crystal & space group & system & method & remark & m$_{e}$* [mₑ] \\
\hline
spinel cadmium aluminum oxide & - & +1.6% uniaxial deformation along [001] & PBEsol+D3(BJ) & - & 0.30 \\
Ga2ScAlO6 & P1 & +1.5% biaxial strain in the (100) plane & GGA-PBEsol & - & 0.34 \\
CaHfO3 & Pm-3m & on the lattice of CaTiO3 & vdW-DF & - & 0.47 \\
Pb3SSeTe & Cm & - & RPBE & doubtful & 0.25 \\
Mg2Zn3O5 & R3m & -2% uniaxial strain along [0001] & mBJ & - & 0.39 \\
Li2PbTiO4 & I-4m2 & at 6 GPa & LDA+U & doubtful & 0.87 \\
SrPbZrHfO6 & I-4 & - & GGA-PBEsol & doubtful & 0.48 \\
ScInGa2O6 & R3 & - & rSCAN & - & 0.31 \\
InB$_{5}$N$_{6}$ & Cm & - & rev-vdW-DF2 & - & 0.64 \\
sodium hexafluorobismuthate & Fm$\bar{3}$m & - & rev-vdW-DF2 & - & 1.02 \\
Cs2PdI6 & I4/mmm & +0.5% biaxial strain in the (001) plane & GGA-PBEsol & doubtful: the gap is so narrow that the bands may be inverted & 0.14 \\
anatase hafnium dioxide & - & under an applied pressure of 9 GPa & WC & - & 0.53 \\
TiSi$_{2}$O$_{6}$ & C222 & - & GGA-PBEsol & doubtful & 3.17 \\
Cd2GeSiN4 & P21 & - & PBE+D3(BJ) & - & 0.21 \\
NaLaZr$_{2}$O$_{6}$ & I$\bar{4}$2m & - & GGA-PBEsol & doubtful & 1.39 \\
lead zirconium oxide & Pm$\bar{3}$m & constrained to the PbTiO$_{3}$ lattice & SCAN & - & 0.26 \\
Tl3AsSe2S & Cm & - & r²SCAN & - & 0.37 \\
ordered Sn$_{0.25}$Ge$_{0.5}$Si$_{0.25}$O$_{2}$ & P3m1 & - & GGA-PBEsol & - & 0.40 \\
kalsilite KAlSiO$_{4}$ & P31c & -1% isotropic strain within the (0001) plane & GGA-PBEsol & - & 0.48 \\
TaNb$_{2}$VO$_{10}$ & P$\bar{4}$ & -3.6% biaxial strain in (001), no Poisson relaxation & GGA-PBEsol & doubtful & 1.29 \\
ordered Sn$_{0.5}$GeSi$_{1.5}$N$_{4}$ & C2 & - & mBJ & - & 0.34 \\
caustic soda & Pbcm & +1.5% biaxial strain in (010), no Poisson relaxation & GGA-PBE & - & 0.43 \\
ZrSiC$_{2}$ & P6$_{3}$mc & - & r²SCAN & - & 0.25 \\
HfSiO4 & Pmma & - & r²SCAN & - & 0.74 \\